PET-OMat-S (machine-learned potential) predicts that Sn2S3Se [Ima2] (+1% biaxial strain in the (001) plane, other dimensions held) has an E_strain of 1.287 meV atom⁻¹ and an average in-plane normal stress (+ tensile, − compressive) of 0.804 GPa.

MACE-MPA-0 (machine-learned potential) gives SrRuO3 [Pnma, no. 62] (+4.5% [010]/[001] shear strain) an E_strain of 4.487 meV atom⁻¹ and a shear stress component of 2.552 GPa.

LDA gives hcp Al [P6_3/mmc, no. 194] (+4.5% [1-100]/[11-20] shear strain) (remark: doubtful) an E_strain of 3.007 meV atom⁻¹.

CHGNet 0.3.0+D3(BJ) (machine-learned potential) gives In3GaN4 [Pm] (-1.5% biaxial strain in the (001) plane) an E_strain of 2.931 meV atom⁻¹ and an average in-plane normal stress (+ tensile, − compressive) of -1.986 GPa.

PET-OMat-S (machine-learned potential) gives Ti2SiGe [Pmmm, no. 47] (+2% isotropic strain within the (001) plane) an E_strain of 8.688 meV atom⁻¹ and an average in-plane normal stress (+ tensile, − compressive) of 3.940 GPa.

PET-MAD-S 1.6 (machine-learned potential) predicts that SiGeO4 [I41md] (-1% uniaxial strain along [001]) has an E_strain of 1.438 meV atom⁻¹ and an applied uniaxial stress (σ > 0 for tension) of -5.459 GPa.

GGA-PBEsol predicts that zinc-blende ZnS [F-43m] (+1% biaxial strain in the (111) plane) has an E_strain of 1.797 meV atom⁻¹ and an average in-plane normal stress (+ tensile, − compressive) of 1.558 GPa.

GGA-PBE predicts that MgLa2O4 [I4/mmm, no. 139] (+0.8% isotropic strain within the (001) plane) has an E_strain of 1.276 meV atom⁻¹ and an average in-plane normal stress (+ tensile, − compressive) of 1.784 GPa.

PET-OMat-S (machine-learned potential) gives Au4Ag5Sn3 [P3m1] (-1.2% biaxial strain in the (0001) plane) an E_strain of 1.919 meV atom⁻¹ and an average in-plane normal stress (+ tensile, − compressive) of -1.296 GPa.

MACE-MPA-0 (machine-learned potential) predicts that γ′-Ni3Al [Pm-3m] (+1.6% uniaxial strain along [001]) has an E_strain of 0.847 meV atom⁻¹ and an applied uniaxial stress (σ > 0 for tension) of 1.601 GPa.

GGA-PBEsol gives Y6ScInN8 [R-3m, no. 166] (-2% isotropic strain within the (10-10) plane) an E_strain of 13.76 meV atom⁻¹ and an average in-plane normal stress (+ tensile, − compressive) of -8.153 GPa.

PET-MAD-S 1.6 (machine-learned potential) gives wurtzite CdS [P63mc] (-1% uniaxial strain along [11-20]) an E_strain of 0.401 meV atom⁻¹ and an applied uniaxial stress (σ > 0 for tension) of -0.482 GPa.